Simulation summary

Calculations on F3K3O4Ti (Cmcm, no. 63) with DFT-r2SCAN yield an average electron effective mass of 11.00 mₑ. Calculations on K3Sc2NpS6 (potassium scandium neptunium sulfide) (C2/m, no. 12) with DFT-r2SCAN yield an average electron effective mass of 0.83 mₑ.